Simulation summary

HSE run on periclase (MgO), Pᵢ defect, charge -1 finished: P self-force constant along the softest principal axis = 21.3 eV/Å², intermediate principal on-site spring constant k_mid of phosphorus = 21.3 eV/Å², on-site force constant of P along the stiffest direction = 41.9 eV/Å²